Computed values

bare NiSi (010) substrate (Pnma axes, b < a, c), surface Ni atom (bonded to H and 4 Si, and to Ge of the adsorbate; 0.3 Å above the adsorbate-free surface's top heavy atom) beside intact adsorbed GeH4, 0.89 nm⁻² coverage by r2SCAN ΔSCF on r2SCAN+rVV10 geometries (remark: its lab check passed, but had no case like this; the thin slab distorts; the surface is metastable, as it has a lower form; partly dissociated, with a bond stretched by over 18%; at best metastable, as a reacted form is lower) → Ni 2p3/2 core-level shift with respect to the substrate line -0.22 eV, Ni 2p3/2 CLS in the initial-state approximation, relative to the substrate peak -0.26 eV, final-state relaxation term in BE(Ni 2p3/2) − BE(substrate Ni 2p3/2) 0.04 eV
gaseous bis(acetylacetonato)nickel (Ni(acac)2), Ni atom (bonded to 4 O), isolated, in vacuum by PBEsol ΔSCF on r2SCAN+rVV10 geometries (remark: its lab check passed, but lacked some of these elements; functionals disagree widely; less sure for a transition metal in a compound) → Ni 2p3/2 BE shift from Ni with 4 bonded C neighbors in Ni(CO)4 vapor -2.35 eV
pristine Ni(100), surface Ni atom (bonded to 8 Ni; level with the surface's top heavy atom; one of 16 alike) by RPBE ΔSCF on r2SCAN+rVV10 geometries (remark: about the mean of a spin-split line) → Ni 2p3/2 core-level shift with respect to the substrate line -0.57 eV